Simulation summary

## hexagonal chromium nickel antimonide CrNiSb (P-62m), (0001) in-plane biaxial strain of +0.5%
DFT-PBEsol results
a-axis length: 6.477 Å
lattice constant c: 3.852 Å
ρ_calc: 8.274 g/cm3
average nearest-neighbor distance ⟨dNN⟩: 2.554 Å
shortest bond length from Sb to its first coordination sphere: 2.479 Å
longest Sb bond length in the first coordination shell: 2.739 Å